Calculated properties

At the DFT-LDA level, a (001)-cut slab of TiO2 (titanium dioxide) (ca. 9 Å thick, outermost oxygen exchanged for selenium) shows an ionization potential of 6.65 eV.

At the GGA-PBEsol level, the AlGaInN3(010) surface (Cm) (t_film = 8.1 Å) shows an ionization potential of 5.42 eV.